Crystal  System  Theory  Remark  Shift of the onset of the O K-edge absorption (relative to the same atom without the defect) [eV]  Shift of the centroid of the O K-edge absorption (relative to the same atom without the defect) [eV]
InGaZnO4 in the amorphous phase  O atom (neighbours Ga at 1.80 Å (which has 4 O), Zn at 1.87 Å (4 O), In at 2.20 Å (6 O); 3.53 Å from the defect) at an O vacancy (charge 0; the missing O was bonded to 1 Ga and 2 Zn; nearest metals Zn at 1.8 Å, Zn at 2.4 Å, Ga at 3.5 Å, Zn at 3.6 Å and Zn at 3.6 Å)  r2SCAN with half a core hole  such values missed their lab check; a learned potential made the glass; it may ionize in a larger cell; includes a lasting rearrangement of the glass  -0.37  0.25